gas-phase fragmentation of precursor ion CF3CF2CH3⁺ to product ion CH3CF2⁺ and neutral CF3, parent molecule: 1,1,1,2,2-pentafluoropropane by ωB97M-V//ωB97X-D3(BJ) (remark: not checked against measurements) -> energy change on dissociation at 0 K 0.38 eV
gas-phase dissociation BMe2(StBu)⁻ → BMe(StBu) + CH3⁻ by ωB97M-V//ωB97X-D3(BJ) (remark: not checked against measurements; the ion is at best metastable) -> energy change on dissociation at 0 K 3.57 eV
gas-phase dissociation SiMe3Br⁻ (in loosely held pieces) → SiMe2Br⁻ + CH3 by ωB97M-V//ωB97X-D3(BJ) (remark: not checked against measurements; the ion is at best metastable) -> energy change on dissociation at 0 K 1.59 eV
gas-phase dissociation AlMeEt⁻ → AlMe + C2H5⁻ by ωB97M-V//ωB97X-D3(BJ) (remark: not checked against measurements) -> energy change on dissociation at 0 K 2.74 eV